Computed values

adsorbate-free α-Al2O3(1-102), ordered monolayer of the amine C10H6F17N (R-NH2 → RNH2*, R = 1H,1H,2H,2H-perfluorodecyl), 3.08 molecules per nm², 3 per cell by rev-vdW-DF2 (remark: this kind of calculation missed its lab check; such tilts were far too large) => mean chain tilt from the substrate normal 38.3 deg
HfO2 (hafnium oxide) [#29], Si_Hf–Si_Hf, charge -1, spin 1/2, about C1 symmetry, nucleus: Hf with 7 O at 2.05 to 2.68 Å, 3.24 Å from the atom with the most spin by HSE06 (remark: this charge is never the stable one; the electron may be partly the host's own) => Voronoi atomic spin population ρ 0.005 electrons, integrated d spin density inside the atomic PAW sphere 0.005 electrons